Simulation summary

Q: What does r²SCAN+U, scaled to measurement give for Mg3Ca3Te2O12 (space group R3)?
A: The photoluminescence (PL) emission energy of divalent manganese from r2SCAN with a Hubbard U correction is 1.80 eV.